Compound	Symmetry	Theory	Formation energy [eV per atom]	expt.
lithium silicide LiSi8	R3m	DFT-r2SCAN	0.07	-
potassium silver tin selenide K2Ag2SnSe4	C222	r²SCAN+rVV10	-0.72	-
chalcopyrite NaPN2	-	PBE0	-0.71	-
lithium chromium chloride Li2CrCl6	P-31m	r²SCAN+rVV10	-1.57	-
lanthanum silver niobium oxide LaAgNb4O12	P2	DFT-r2SCAN	-2.84	-
Li2ZrF6	P-31m	DFT-HSE06	-3.58	-
lithium zinc antimonide Li2ZnSb	F-43m	r²SCAN+rVV10	-0.23	-
lithium iron arsenide Li4FeAs2	Pma2	DFT-HSE06	-0.65	-
HgGeSe3	C2221	r²SCAN+rVV10	-0.27	-
K2AgP	Cmcm	DFT-r2SCAN	-0.45	-
calcium nickel arsenide CaNi4As2	P42/mnm	r²SCAN+rVV10	-0.54	-
calcium iridium germanide Ca2Ir2Ge	Immm	DFT-r2SCAN	-0.64	-
Tl4SiS4	Cc	r²SCAN+rVV10	-0.63	-
niobium iron carbide Nb3Fe3C	Fd-3m	DFT-r2SCAN	-0.26	-
titanium tantalum carbide Ti2TaC3	P63/mmc	DFT-r2SCAN	-0.87	-
barium palladium germanide Ba2Pd2Ge	Fdd2	DFT-r2SCAN	-0.71	-
sodium vanadium oxide NaVO3	R3c	r²SCAN+rVV10	-2.48	NaVO3 (phase not stated): formation enthalpy -1145 kJ/mol (monoclinic)
vanadium hydride V3H2	C2/m	DFT-r2SCAN	-0.20	-
BaAuTl3 intermetallic	I4mm	DFT-PBEsol	-0.35	-
ordered BaMg0.5Cd0.5Te2	Pmc21	DFT-r2SCAN	-1.43	-
Nd3B2N4	Immm	DFT-r2SCAN	-1.50	-
CuGaGe2P4	I-42m	DFT-HSE06	-0.23	-
SrCdSbBr	P-3m1	HSE06+D3	-1.24	-
La3Bi2SbTe2	I4/mmm	DFT-r2SCAN	-1.39	-
radium tantalum oxide RaTaO3	Pm-3m	DFT-r2SCAN	-3.03	-
PrPt	Cmcm	r²SCAN+rVV10	-1.17	formation enthalpy -206.9 kJ/mol, or -1.072 eV/atom (298 K, high temperature calorimetry)
lithium magnesium iridium silicide Li2MgIrSi	R3m	DFT-r2SCAN	-0.49	-
Li2CaSbH	P4/mmm	DFT-HSE06	-0.73	-
sodium indium tin telluride NaInSnTe4	I-4	r²SCAN+rVV10	-0.46	-
calcium palladium hydride Ca2PdH4	I4mm	DFT-r2SCAN	-0.50	-
gallium sulfide Ga6S7	P3m1	DFT-PBEsol	-0.65	-
ordered Cs0.5K0.5NbO3	R3m	DFT-r2SCAN	-2.65	-